Task: estimate the r2SCAN result for monoclinic LiSnBr<sub>3</sub> [P2<sub>1</sub>/m, no. 11] ([100], [010] shear strain component = +2.25%).
Answer: low-frequency dielectric constant 20.2

Task: estimate the PBEsol result for orthorhombic Ba<sub>2</sub>WO<sub>5</sub> [Pnma, no. 62].
Answer: low-frequency dielectric constant 80.3

Q: What does PBEsol give for orthorhombic ordered Mg<sub>0.5</sub>Zn<sub>0.5</sub>O [Pmc2<sub>1</sub>, no. 26]?
A: The low-frequency dielectric constant is 7.6.

Q: What does PBEsol give for B2 potassium hydride ((001) biaxial strain, ε = +1.2%)?
A: The low-frequency dielectric constant is 11.6.

Task: estimate the r2SCAN result for monoclinic La<sub>2</sub>C<sub>2</sub>SO [Cm, no. 8].
Answer: low-frequency dielectric constant 19.7

Q: What does PBEsol give for monoclinic ordered Ba<sub>0.2</sub>Sr<sub>0.8</sub>Te [C2/m, no. 12]?
A: The low-frequency dielectric constant is 11.8.

Task: estimate the r2SCAN result for monoclinic PbSn<sub>2</sub>ZnSeS<sub>3</sub> [Cm, no. 8] (remark: doubtful).
Answer: low-frequency dielectric constant 26.1

Task: estimate the r2SCAN result for rhombohedral ordered Sc<sub>0.4</sub>In<sub>0.4</sub>Al<sub>0.2</sub>N [R3m, no. 160] (at 4 GPa).
Answer: low-frequency dielectric constant 33.4

Task: estimate the r2SCAN result for trigonal BaRaPd<sub>2</sub>O<sub>6</sub> [P3m1, no. 156].
Answer: low-frequency dielectric constant 15.2

Task: estimate the r2SCAN result for TiSi3C4 [P-4m2].
Answer: low-frequency dielectric constant 13.5

Q: What does r2SCAN give for scheelite scandium vanadate ((001) biaxial strain, ε = -1.5%)?
A: The low-frequency dielectric constant is 20.3.

Task: estimate the r2SCAN result for tetragonal BaCu<sub>2</sub>S<sub>2</sub> [I4<sub>1</sub>/amd, no. 141].
Answer: low-frequency dielectric constant 11.6

Q: What does r2SCAN give for rhombohedral NaAgF<sub>6</sub> [R-3, no. 148] (+2% strain applied along the [1-100] axis)?
A: The low-frequency dielectric constant is 4.1.

Q: What does PBEsol give for delafossite silver aluminate [R-3m, no. 166] ([0001], [11-20] shear strain component = +4.5%)?
A: The low-frequency dielectric constant is 10.8.

Q: What does PBEsol give for PbSi5C6 [Pmm2] (remark: doubtful)?
A: The low-frequency dielectric constant is 12.2.

Q: What does r2SCAN give for cubic K<sub>2</sub>AgRhF<sub>6</sub> [Fm-3m, no. 225]?
A: The low-frequency dielectric constant is 13.6.

Task: estimate the PBEsol result for monoclinic Li<sub>4</sub>H<sub>2</sub>O<sub>2</sub>BrCl [Pm, no. 6].
Answer: low-frequency dielectric constant 13.0

Q: What does PBEsol give for tetragonal potassium bismuth tungstate (KBiW<sub>2</sub>O<sub>8</sub>) [I-4, no. 82] (lattice fixed to that of AgBiW<sub>2</sub>O<sub>8</sub>)?
A: The low-frequency dielectric constant is 24.3.

Q: What does r2SCAN give for Li2BF5 [I41/amd]?
A: The low-frequency dielectric constant is 5.3.

Q: What does PBEsol give for monoclinic Sc<sub>2</sub>ZnSnN<sub>4</sub> [Pm, no. 6] (remark: doubtful)?
A: The low-frequency dielectric constant is 13.7.

Q: What does r2SCAN give for rhombohedral Ag<sub>2</sub>SrGeCl<sub>6</sub> [R3, no. 146]?
A: The low-frequency dielectric constant is 16.5.

Q: What does PBEsol give for tetragonal ordered MgS<sub>0.8</sub>Te<sub>0.2</sub> [I-4m2, no. 119] ((001) biaxial strain, ε = +2%)?
A: The low-frequency dielectric constant is 7.3.

Q: What does PBEsol give for tetragonal ordered Mg<sub>0.5</sub>Cd<sub>0.25</sub>Zn<sub>0.25</sub>Te [I-42m, no. 121]?
A: The low-frequency dielectric constant is 9.6.

Task: estimate the r2SCAN result for rhombohedral ordered In<sub>0.125</sub>Ga<sub>0.375</sub>Al<sub>0.5</sub>N [R3m, no. 160].
Answer: low-frequency dielectric constant 9.3